Simulation summary

Compound	Symmetry	Functional	Density ρ [g/cm³]	Energy relative to competing phases [meV atom⁻¹]	Cohesive energy [eV per atom]	observed
Ba(BrO3)2·H2O	C2/c	r²SCAN+rVV10	4.07	79	3.36	density 3.99 g/cm³ (printed as specific gravity)